IrRh$_2$ in #71 was studied in r2SCAN+rVV10, where its DOS near E$_F$ (about ±0.2 eV) equals 1.066 states/eV per atom and its ⟨v$_F$⟩ equals 5.076 10⁵ m/s.
Within DFT-PBEsol, MgRh3B in Amm2 is found to have a DOS near E$_F$ (about ±0.2 eV) of 0.700 states/eV per atom, a modulus of rigidity (Hill average) of 66.13 GPa, a VRH Young's modulus of 178.4 GPa, a direction-averaged ω$_p$ of 5.239 eV, a (ρλ)_avg over directions of 8.434 10⁻¹⁶ Ω m² and a polycrystalline Poisson's ratio ν (Hill average) of 0.349.
Within DFT (LDA), GaPt$_6$Ge in #121 is found to have a DOS near E$_F$ (about ±0.2 eV) of 0.542 states/eV per atom.
PbSi$_3$CGe$_3$ in #38 ((010) plane strained biaxially by +2.25%, remaining dimensions unchanged) was studied in v2-sregTM, where its DOS near E$_F$ (about ±0.2 eV) equals 0.260 states/eV per atom.
Sn$_2$AgTe$_3$ in #71 was studied in DFT (LDA), where its DOS near E$_F$ (about ±0.2 eV) equals 0.365 states/eV per atom, its modulus of rigidity (Hill average) equals 24.61 GPa, its VRH Young's modulus equals 64.81 GPa, its polycrystalline Poisson's ratio ν (Hill average) equals 0.317, its polycrystalline P-wave velocity equals 3.542 km/s and its transverse elastic wave velocity in the polycrystal equals 1.834 km/s.
MoPt2-type VPt2 in Immm (+2% biaxial strain in the (001) plane) was studied in DFT-PBEsol, where its DOS near E$_F$ (about ±0.2 eV) equals 0.736 states/eV per atom, its ⟨v$_F$⟩ equals 4.386 10⁵ m/s, its E(ε) − E(0) equals 17.39 meV/atom and its mean in-plane stress σ$_∥$ (positive = tensile) equals 9.418 GPa.
TaSe$_2$ in #166 (-2.25% strain applied along the [11$\bar{2}$0] axis) was studied in rSCAN, where its DOS near E$_F$ (about ±0.2 eV) equals 0.511 states/eV per atom and its ⟨v$_F$⟩ equals 5.262 10⁵ m/s.
HfPS in #129 was studied in HISS, where its DOS near E$_F$ (about ±0.2 eV) equals 0.191 states/eV per atom.
Within vdW-DF2, Ag$_2$ZnSc in #99 is found to have a DOS near E$_F$ (about ±0.2 eV) of 0.756 states/eV per atom and a ⟨v$_F$⟩ of 3.019 10⁵ m/s.
Within PBEsol+U+SOC, ordered HgSe$_{0.5}$Te$_{0.5}$ in #59 (same cell size and shape as Sn$_2$SeTe) (remark: doubtful) is found to have a DOS near E$_F$ (about ±0.2 eV) of 0.612 states/eV per atom.
Within vdW-DF-cx, SnScMg$_2$ in #123 is found to have a DOS near E$_F$ (about ±0.2 eV) of 0.380 states/eV per atom and a ⟨v$_F$⟩ of 6.299 10⁵ m/s.
Cu$_8$Ni in #139 was studied in DFT-PBEsol, where its DOS near E$_F$ (about ±0.2 eV) equals 0.344 states/eV per atom, its modulus of rigidity (Hill average) equals 65.94 GPa, its VRH Young's modulus equals 175.8 GPa, its elastic stiffness constant C$_{11}$ equals 284.4 GPa, its elastic stiffness constant C$_{12}$ equals 88.23 GPa and its elastic stiffness constant C$_{13}$ equals 154.3 GPa.